DFT results

Task: estimate the ωB97M-V//ωB97X-D3(BJ) result for the gas-phase dissociation PH2(tBu)⁺ → PH2⁺ + tBu (remark: not checked against measurements).
Answer: dissociation energy at 0 K 3.87 eV

Q: What does CCSD(T)//ωB97X-D3(BJ) give for the TaF⁺ + F + 2e⁻ channel in electron ionization of gaseous TaF2 (remark: not checked against measurements; a ground state's spin is unsure)?
A: The 0 K thermochemical limit for the reaction is 14.17 eV.